Calculated properties

At the optB88-vdW//rev-vdW-DF2 level, the elementary step cyclo[CH(SiCl<sub>2</sub>)CHCHCHCH]_ads → Cp_ads + SiCl<sub>2</sub>_ads at the nickel/silicon-terminated NiSi(111) surface (remark: not checked against measurements) shows a reaction energy at infinite separation of the adsorbed species of -0.30 eV. At the r²SCAN-D4//ωB97X-D3(BJ) (ωB97X-V for some structures) level, the gas-phase reaction MoO2Br2 + Si(NH2)4 → MoO(NHSi(NH2)3)(OH)Br2 (second reactant: a molecular model of an amino group; surface modeled: silicon nitride) (remark: not checked against measurements; another of the model's groups binds in the highest saddle, which may lie too low) shows an activation enthalpy at 298 K relative to the separated reactants on the singlet surface of 44.5 kJ/mol. At the PBEsol + Landauer transport level, the [1-210] symmetric tilt grain boundary with boundary plane (20-23) in hcp Re (remark: the same calculation in r2SCAN missed its lab check) shows an areal resistance of 0.890 fΩ m², a mean electron reflection probability of 53.7 % and a Landauer conductance per unit area of 0.6036 ×10¹⁵ S/m². According to LC-ωPBE-D3(BJ)/SMD//B3LYP-D4, the aqueous reaction Si(OH)<sub>3</sub>-N(SiH<sub>3</sub>)<sub>2</sub> + HF + CH3COOH (Si–N cleavage, silicon nitride cluster model) (3 further explicit waters, etchant at 1 mol/L, its parts already together, associative path) (remark: this method missed its lab check; ωB97M-V's Si-N barriers are far below those from measured etch rates) has an overall free-energy barrier ΔG‡ (25 °C, largest climb from the reactants or any earlier minimum) of 65.3 kJ/mol and a log10 k (Eyring, per bond, k in s⁻¹, 25 °C, 1 M preassociated etchant) of 1.4. According to PBE0-D3(BJ), gaseous AlH has a R(Al-H), central atom-ligand of 1.665 Å, an IAO atomic charge at the Al center of 0.26 e and a central-atom Al charge from Bader charge analysis of 0.78 e. According to r²SCAN+rVV10, one Ca atom on free-standing graphene with a six-atom hole (one ring) whose 6 rim atoms each carry one H (where it lands) (remark: this method missed its lab check) has a perpendicular distance from the mid-plane of the sheet of 2.13 Å. According to harmonic transition-state theory on RPBE//rev-vdW-DF2, CH<sub>3</sub>CH<sub>2</sub>CH<sub>2</sub>C(a) → CH<sub>3</sub>CH<sub>2</sub>CHC(a) + H(a) on the Si-terminated (111) face of TiSi<sub>2</sub>, Strukturbericht C54 has a base-10 logarithm of the forward reaction rate constant in s⁻¹ at 200 °C of 5.1, a base-10 logarithm of the forward reaction rate constant in s⁻¹ at 300 °C of 6.4, a base-10 logarithm of the forward reaction rate constant in s⁻¹ at 400 °C of 7.4 and a log10(k<sub>rev</sub>/s⁻¹) at 300 °C, per site at unit coverages of 8.2. At the PBEsol on HSE06 geometries level, interstitial Ru in monoclinic HfO2 [P21/c] (charge +3, spin 1/2, about Ci symmetry, nucleus: Hf with 7 O at 2.03 to 2.22 Å, 3.83 Å from the atom with the most spin, mean of 2 alike) (remark: hardly checked against measurements for such a metal; the isotropic part lacks core polarization) shows an isotropic hyperfine coupling constant of ¹⁷⁷Hf of 8.75 MHz and an axial part (A∥ − A<sub>iso</sub>)/2 of the ¹⁷⁷Hf hyperfine tensor of 1.19 MHz. At the optB88-vdW//rev-vdW-DF2 level, the reaction RuCp2* + O* → Ru(Cp)* + cyclo[CH(O)CHCHCHCH]* on Ru(0001) (remark: the same calculation in rev-vdW-DF2 missed its lab check; the path may rise further; only an estimate, as no saddle converged) shows an E<sub>act</sub> vs. separately adsorbed reactants of 1.29 eV. According to RPBE, a single Au adatom at a close-packed step of Mo(110) (remark: the same calculation in r2SCAN+rVV10 missed its lab check on barriers) has a terrace migration energy for hopping, upper terrace of 0.155 eV, a migration barrier along the step bottom, by hopping of 0.194 eV, an E<sub>a</sub> for step descent by hopping (initial state at the upper step edge) of 0.202 eV and an E<sub>ES</sub> (hopping), descent saddle relative to terrace saddle of 0.042 eV. According to HSE06 ΔSCF on r²SCAN+rVV10 geometries, an F atom (bonded to Ti; accepting an H bond from O; one of 4 alike) of intact adsorbed TiF4 on α-cristobalite SiO2(101) with 4.9 single silanols per nm² (coverage 0.61 per nm²) (remark: not checked against measurements) has a ΔE<sub>B</sub>(F 1s) relative to Ti-bonded F in TiF<sub>4</sub> gas of -1.93 eV. At the RPBE level, Ir (fcc) sigma-9 (114)[1-10] symmetric tilt boundary containing F (one solute atom per 1.25 nm²) (remark: the same calculation in r2SCAN missed its lab check) shows a segregation energy at the preferred site with respect to the substitutional position in bulk Ir (negative = exothermic) of -1.54 eV. At the rev-vdW-DF2 on r²SCAN+rVV10 geometries level, the reaction Si-O + HCl → Si-Cl + H-O of one molecule with one Si-O bond in amorphous SiO2 with one OH group to six Si (modelled as Si36O75H6) (at one 1.64 Å bond picked for a low transition state, with the attacked Si bonded to 4 O, and the leaving O to 2 Si at an angle of 125° to the bond) (remark: barely checked against measurements; the glass is a bond-switching model; probably about 0.2 eV too low, to judge by coupled cluster on molecules; the highest of 2 saddles; a higher saddle may lie on the way) shows an energy of the transition state with respect to the separated reactants (free molecule and glass) of 0.59 eV and an activation barrier ΔE‡ referenced to the molecule's most stable precursor state at the bond of 1.05 eV. According to r2SCAN, Pt on Si's site in Ni2Si [Pnma] (remark: not checked against measurements) has a formation energy relative to the most stable Pt site in the extreme Ni-rich limit, where a native defect has zero formation energy of 0.18 eV, a formation energy relative to the most stable Pt site in the extreme Si-rich limit, where a native defect has zero formation energy of 3.53 eV and a formation energy relative to the most stable Pt site, at the midpoint of the chemical potential range of 1.85 eV. At the r2SCAN level, Ti migration by the vacancy mechanism in MgO [Fm-3m] (path: the lowest for long-range travel, on Mg's site, paired with a vacancy of Mg, charge 0) (remark: not checked against measurements) shows a lowest principal value of the migration dipole tensor, P<sub>saddle</sub> − ⟨P<sub>ground</sub>⟩ with the ground state averaged over its orientations (positive when it dilates the lattice) of 1.6 eV, an intermediate principal value of the saddle-point elastic dipole tensor relative to the orientation-averaged ground state (positive = expansive) of 5.8 eV and a max. principal value of the migration dipole tensor, transition state minus orientational average of the ground state (> 0 for expansion) of 18.2 eV. According to HSE06, As<sub>Nb</sub> in B-niobium(V) oxide (remark: the carriers may be the host's own; a charge may not be stable; a further charge may be stable) has an upper limit of the stable charge-state range of 4 e. According to optB88-vdW//r²SCAN+rVV10, the reaction O-H* + SiH3(nBu) → O-SiH2(nBu)* + H2 (SiH3(nBu) = butylsilane) on a-Al<sub>2</sub>O<sub>3</sub> with a surface OH coverage of 7.2 per nm² (1.11 nm² cell) (remark: r2SCAN+rVV10 missed its lab check on barriers; a higher saddle may lie on the way; includes a surface proton's move; one patch of a glass that a learned potential made; the slab has a lower form) has an energy barrier with respect to the adsorbed state of 1.02 eV. At the rev-vdW-DF2 level, CdI2-type vanadium diiodide (remark: open d shells are described poorly without a U; only collinear orders in a small cell were searched) shows a total magnetic moment per formula unit of 3 Bohr magnetons and a maximum magnetic moment on an individual atom of 2.80 Bohr magnetons. At the transition-state theory on r²SCAN+rVV10 level, the reaction NH2* + AcOH → OAc* + NH3 (AcOH = acetic acid) on amorphous Si<sub>3</sub>N<sub>4</sub> with surface densities of 4.3 NH<sub>2</sub> and 4.3 NH per nm² (1.16 nm² cell, gas at 10 Pa) (remark: this method missed its lab check on sticking probabilities; an unconfirmed saddle; its edge-sharing tetrahedra may be unusually reactive; one patch of a glass that a learned potential made; the slab has a lower form; with estimated vibrations) shows a lg(r<sub>net</sub> / s⁻¹) per site, competing pathways excluded, T = 150 °C of 1.4, a lg(r<sub>net</sub> / s⁻¹) per site, competing pathways excluded, T = 250 °C of 1.0, a lg(r<sub>net</sub> / s⁻¹) per site, competing pathways excluded, T = 350 °C of 0.7 and a lg(r<sub>net</sub> / s⁻¹) per site, competing pathways excluded, T = 450 °C of 0.6. At the ωB97M-V//ωB97X-D3(BJ) level, the CI⁺ + Br dissociation pathway of isolated CBrI⁺ (remark: not checked against measurements) shows a fragmentation energy at 0 K of 2.77 eV. At the r2SCAN level, Cl on O's site in amorphous InGaZnO4 (cooled at 3 K/ps) (at an O site originally bonded to Zn at 2.02 Å, In at 2.07 Å, Zn at 2.10 Å, In at 2.12 Å) (remark: a learned potential made the glass; not checked against measurements; one site in one model; includes a lasting rearrangement of the glass) shows an O vacancy filling energy relative to ½Cl<sub>2</sub> (q = 0 empty, q = +1 filled, E<sub>F</sub> at the CBM, negative if exothermic) of -1.82 eV and an O vacancy filling energy relative to ½Cl<sub>2</sub> (q = +2 empty, q = +1 filled, E<sub>F</sub> at the CBM, negative if exothermic) of -1.80 eV. According to PBE0-D3(BJ)/SMD//B3LYP-D4, aqueous-phase Si–N bond breaking by H<sub>3</sub>PO<sub>4</sub> in silicon nitride modeled by the Si(NH<sub>2</sub>)<sub>2</sub>F-NHSiH<sub>3</sub> cluster (3 further explicit waters, etchant at 1 mol/L, associative path) (remark: this method missed its lab check; the change with temperature is unreliable; probably overstates the barrier, as another protonated group would leave first; ωB97M-V's Si-N barriers are far below those from measured etch rates) has a log10 of the Eyring rate constant per bond (s⁻¹) at 80 °C and 1 M etchant of 8.5 and a log10 of the Eyring rate constant per bond (s⁻¹) at 160 °C and 1 M etchant of 9.0. At the RPBE on r²SCAN geometries level, slip along [001] on the (110) plane of rhodium aluminide [No. 221] (under 2% tensile biaxial strain in the plane) (remark: not checked against measurements) shows an unstable SFE with out-of-plane relaxation only of 1286 mJ/m². At the (RPA+rSE)@PBEsol//r²SCAN+rVV10 level, the reaction 1/2 Br2(g) → Br(surface) on initially bare Si0.5Ge0.5(100), with buckled dimers (p(2×2)), after adsorbing 4.9 Br per nm² (1.23 nm² cell) (remark: r2SCAN+rVV10 missed its lab check on metals; one random arrangement of the alloy) shows an average reaction energy from zero to this coverage of -2.15 eV.